First-principles data

PBEsol gives PVO₄ (space group Cmmm) (remark: not the ground state; without LO-TO splitting) an ω_max(Γ) of 860 cm⁻¹.